Computed values

formula; functional; remark; pKa value at 25 °C; standard reaction Gibbs energy at 25 °C [kJ/mol]
protolytic equilibrium [PtCl(OH)3(H2O)2] ⇌ [PtCl(OH)4(H2O)]⁻ + H⁺ in aqueous medium; ωB97M-V/SMD//B3LYP-D4 with 12 explicit outer waters; "this method missed its lab check; the method's mean absolute error on like measurements is 1.6 log units"; 6.1; 35.1